First-principles data

DFT (PBEsol) run on MoV₂Ti (Fm-3m) (remark: without LO-TO splitting) finished: highest zone-center phonon = 260 cm-1
DFT (PBEsol) run on Sn₂IrRhBa (I-4m2) (remark: without LO-TO splitting) finished: highest zone-center phonon = 217 cm-1
DFT (PBEsol) run on Sr₃NaSb₂H (Immm) (remark: without LO-TO splitting) finished: highest zone-center phonon = 979 cm-1
DFT (PBEsol) run on Zn₄MgS₃Te₂ (R3m) (remark: without LO-TO splitting) finished: highest zone-center phonon = 335 cm-1
PET-MAD-S 1.6 (machine-learned potential) run on V3Rh2Pt (P4/mmm) (remark: without LO-TO splitting) finished: highest zone-center phonon = 275 cm-1
DFT (PBEsol) run on NbAlO₄ (I4₁md) (remark: without LO-TO splitting) finished: highest zone-center phonon = 847 cm-1
PET-OMAD-S (machine-learned potential) run on BiSn₂Ag (P2₁/m) (remark: without LO-TO splitting) finished: highest zone-center phonon = 124 cm-1
DFT (PBEsol) run on LuYO₃ (R3c) (remark: without LO-TO splitting) finished: highest zone-center phonon = 597 cm-1
PET-OMat-S (machine-learned potential) run on In₃Ti₄ (P6₃/m) (remark: without LO-TO splitting) finished: highest zone-center phonon = 221 cm-1
PET-OMat-S (machine-learned potential) run on Ni2AuSn (I4/mmm) (remark: without LO-TO splitting) finished: highest zone-center phonon = 211 cm-1
DFT (PBEsol) run on Ca₃Sr₂Ba₄ (C2/m) (remark: without LO-TO splitting) finished: highest zone-center phonon = 124 cm-1
DFT (PBEsol) run on TiNbPdZn (P4mm) (remark: without LO-TO splitting) finished: highest zone-center phonon = 253 cm-1
DFT (PBEsol) run on AgSr₂ (C2/m) (remark: without LO-TO splitting) finished: highest zone-center phonon = 114 cm-1
DFT (PBEsol) run on Fe2CoNi3 (P-3m1) (remark: without LO-TO splitting) finished: highest zone-center phonon = 296 cm-1
DFT (PBEsol) run on TaZr₃C₂N₂ (R-3m) (remark: without LO-TO splitting) finished: highest zone-center phonon = 657 cm-1
DFT (PBEsol) run on Pt2CuZn (I4/mmm) (remark: without LO-TO splitting) finished: highest zone-center phonon = 225 cm-1
DFT (PBEsol) run on NbCs₂Cl₄I₂ (I4/mmm) (remark: without LO-TO splitting) finished: highest zone-center phonon = 310 cm-1
rVV10 run on CaGe₂P₂ (R-3m) (remark: without LO-TO splitting) finished: highest zone-center phonon = 308 cm-1
PET-MAD-S 1.6 (machine-learned potential) run on Y4PtZn2Al (R-3m) (remark: without LO-TO splitting) finished: highest zone-center phonon = 232 cm-1
MACE-MPA-0 (machine-learned potential) run on Zn₅Ag₂Ni (I4/mmm) (remark: doubtful: it relaxed to a cell whose proportions differ from the given one's by over 8%; without LO-TO splitting) finished: highest zone-center phonon = 181 cm-1
MACE-MPA-0 (machine-learned potential) run on Cs2TaBr6 (Fm-3m) (remark: without LO-TO splitting) finished: highest zone-center phonon = 189 cm-1
PET-OMat-S (machine-learned potential) run on BaAg2Bi2 (P21/m) (remark: without LO-TO splitting) finished: highest zone-center phonon = 128 cm-1
MACE-MPA-0 (machine-learned potential) run on AuBa₂P (R-3m) (remark: without LO-TO splitting) finished: highest zone-center phonon = 176 cm-1
DFT (PBEsol) run on Nb₂Ti₂C₃ (C2/m) (remark: without LO-TO splitting) finished: highest zone-center phonon = 695 cm-1
DFT (PBEsol) run on CoHf₂Si₂ (C2/m) (remark: without LO-TO splitting) finished: highest zone-center phonon = 440 cm-1
DFT (PBEsol) run on CoIr₄ (I4/m) (remark: without LO-TO splitting) finished: highest zone-center phonon = 213 cm-1
DFT (r2SCAN) run on SnCoRhTi (F-43m) (remark: not the ground state; without LO-TO splitting) finished: highest zone-center phonon = 219 cm-1
DFT (PBEsol) run on Sc2CoAl4Ge2 (I4/mmm) (remark: without LO-TO splitting) finished: highest zone-center phonon = 398 cm-1
DFT (PBEsol) run on Ag₂Cs₃Cl₃Br₂ (I4/mmm) (remark: without LO-TO splitting) finished: highest zone-center phonon = 242 cm-1
SevenNet-0 (machine-learned potential) run on Y2CS (P63/mmc) (remark: without LO-TO splitting) finished: highest zone-center phonon = 382 cm-1
DFT (PBEsol) run on CuCsAs (C2/m) (remark: without LO-TO splitting) finished: highest zone-center phonon = 309 cm-1
DFT (PBEsol) run on SnIr₂Sc₃ (P4/mmm) (remark: without LO-TO splitting) finished: highest zone-center phonon = 321 cm-1